Computed values

Compound, System, Theory, Remark, Result
a-SiO2 with 4.1 OH/nm², "reaction O-H* + O-GeCl3* → (O)2GeCl2* + HCl (later ligand exchange; following O-H* + GeCl4 → O-GeCl3* + HCl; the grafted Ge is bonded to one O of the surface), A = 1.45 nm² per surface cell", transition-state theory on r2SCAN+rVV10, this method missed its lab check on barriers; a higher saddle may lie on the way; one patch of a glass that a learned potential made, log10(k/s⁻¹) at 100 °C -2.8; log10(k/s⁻¹) at 200 °C 0.4; log10(k/s⁻¹) at 300 °C 2.4; log10(k/s⁻¹) at 400 °C 3.9
"chlorinated α-Al2O3(0001), with 5.1 terminal Cl and 5.1 bridging OH per nm²", "reaction O-H* + ZnEt2 → O-ZnEt* + C2H6 (first ligand exchange), 1.37 nm² cell", transition-state theory on HSE06-D3(BJ)//r2SCAN+rVV10, r2SCAN+rVV10 missed its lab check on barriers; a lower path may exist, log10(k/s⁻¹) from the adsorbed state at 100 °C 5.0; log10(k/s⁻¹) from the adsorbed state at 200 °C 6.7; log10(k/s⁻¹) from the adsorbed state at 300 °C 7.8; log10(k/s⁻¹) from the adsorbed state at 400 °C 8.6